Relaxed structures from a DFT study of C at the coincidence interface of Ru(0001) with N-terminated wurtzite AlN(000-1)

They can include metastable forms and reference structures, such as a clean host or a free molecule. Learned potentials proposed many of the starting structures, and made any amorphous part.

A slab (Al36CN36Ru84, net moment 1.8 μB), relaxed in r2SCAN with the first 30 atoms held:
157
Lattice="8.1129 4.684 0 -8.1129 4.684 0 0 0 36.14" pbc="T T F"
N 0.907 1.561 13.848
N -1.787 3.129 13.848
N 3.621 3.129 13.848
N -4.502 4.696 13.848
N 0.906 4.696 13.848
N 6.315 4.696 13.848
N -1.798 6.245 13.848
N 3.611 6.245 13.848
N 0.917 7.813 13.848
Al -2.706 1.585 14.47
Al 2.703 1.585 14.47
Al -5.38 3.128 14.47
Al 0.029 3.128 14.47
Al -2.706 4.672 14.47
Al 2.702 4.672 14.47
Al -0.001 6.269 14.47
Al -2.675 7.812 14.47
Al -0.002 9.356 14.47
Ru -3.597 3.128 16.94
Ru 1.811 3.128 16.94
Ru -0.893 7.812 16.94
Ru 0.455 0.797 16.967
Ru -0.9 3.12 16.967
Ru 4.509 3.12 16.967
Ru -4.939 5.469 16.967
Ru -2.249 5.481 16.967
Ru 0.47 5.468 16.967
Ru 3.16 5.481 16.967
Ru 5.879 5.468 16.967
Ru 1.804 7.804 16.967
N -2.077 7.812 6.312
C -0.732 7.812 6.252
N -2.667 1.574 6.533
N -2.667 4.683 6.533
N 2.677 4.738 6.492
N -5.436 6.202 6.492
N -0.038 6.585 6.469
N -0.038 9.04 6.469
N 0.007 3.128 6.599
N -5.256 3.128 6.656
Al 0.926 1.483 6.894
Al 3.303 3.128 6.94
Al -4.422 4.745 6.92
Al 0.926 4.773 6.895
Al 3.691 6.195 6.92
Al -1.873 3.128 6.955
Al 6.277 4.822 7.063
Al -1.836 6.118 7.063
Al 1.175 7.812 7.207
N 0.865 1.534 8.841
N 3.631 3.128 8.833
N 0.865 4.723 8.841
N -1.781 3.128 8.931
N -4.493 4.684 8.934
N 6.323 4.671 8.942
N -1.79 6.269 8.942
N 3.62 6.256 8.934
N 0.949 7.812 9.032
Al -2.694 1.577 9.442
Al 0 3.128 9.427
Al -2.694 4.68 9.442
Al 2.703 4.705 9.386
Al -5.41 6.236 9.386
Al 0 0.002 9.505
Al -5.338 3.128 9.516
Al 5.403 3.129 9.476
Al 0 6.255 9.506
N 2.702 1.575 11.338
N 2.702 4.682 11.338
N 0.007 0.008 11.4
N -2.693 1.567 11.377
N -5.383 3.129 11.417
N 0.022 3.128 11.356
N 5.407 3.129 11.383
N -2.693 4.691 11.377
N 0.007 6.249 11.4
Al 0.913 1.571 11.931
Al -1.787 3.128 11.916
Al 3.602 3.129 11.92
Al -4.496 4.705 11.922
Al 0.912 4.686 11.931
Al 6.31 4.695 11.935
Al -1.803 6.246 11.935
Al 3.617 6.236 11.922
Al 0.923 7.813 11.937
Ru -0.892 1.567 19.045
Ru 1.835 1.571 19.042
Ru -4.957 3.888 19.042
Ru -2.26 3.928 19.042
Ru 0.452 3.888 19.043
Ru 3.149 3.928 19.042
Ru 5.861 3.888 19.043
Ru -3.596 6.251 19.046
Ru -0.87 6.255 19.042
Ru 1.812 6.251 19.045
Ru 4.539 6.255 19.042
Ru 0.445 8.612 19.043
Ru 0.466 0.794 21.161
Ru -3.597 3.128 21.162
Ru -0.903 3.129 21.161
Ru 1.812 3.128 21.162
Ru 4.506 3.129 21.161
Ru -4.946 5.462 21.161
Ru -2.239 5.478 21.161
Ru 0.463 5.462 21.161
Ru 3.17 5.478 21.161
Ru 5.871 5.462 21.161
Ru -0.893 7.812 21.162
Ru 1.802 7.813 21.16
Ru -0.893 1.566 23.307
Ru 1.813 1.567 23.308
Ru -4.951 3.907 23.307
Ru -2.247 3.91 23.308
Ru 0.458 3.907 23.307
Ru 3.162 3.91 23.308
Ru 5.867 3.907 23.307
Ru -3.598 6.25 23.307
Ru -0.892 6.251 23.308
Ru 1.811 6.25 23.307
Ru 4.517 6.251 23.308
Ru 0.458 8.594 23.308
Ru 0.459 0.785 25.447
Ru -3.597 3.129 25.447
Ru -0.891 3.128 25.447
Ru 1.811 3.128 25.447
Ru 4.517 3.128 25.447
Ru -4.95 5.471 25.447
Ru -2.246 5.469 25.447
Ru 0.459 5.471 25.447
Ru 3.163 5.469 25.447
Ru 5.867 5.471 25.447
Ru -0.893 7.813 25.447
Ru 1.813 7.812 25.447
Ru -0.891 1.569 27.58
Ru 1.814 1.568 27.581
Ru -4.947 3.91 27.581
Ru -2.243 3.911 27.581
Ru 0.462 3.91 27.581
Ru 3.166 3.911 27.581
Ru 5.871 3.91 27.581
Ru -3.595 6.253 27.58
Ru -0.89 6.252 27.581
Ru 1.814 6.253 27.58
Ru 4.518 6.252 27.581
Ru 0.462 8.595 27.581
Ru 0.463 0.788 29.626
Ru -3.595 3.13 29.626
Ru -0.89 3.13 29.626
Ru 1.814 3.13 29.626
Ru 4.518 3.13 29.626
Ru -4.946 5.471 29.626
Ru -2.241 5.472 29.626
Ru 0.462 5.471 29.626
Ru 3.167 5.472 29.626
Ru 5.871 5.471 29.626
Ru -0.89 7.814 29.626
Ru 1.814 7.814 29.626
